DFT results

Within r²SCAN, Sc₃RuAg₂ [P4/mmm, tetragonal] is found to have an electron-phonon resistivity at 300 K of 14.9 micro-ohm cm.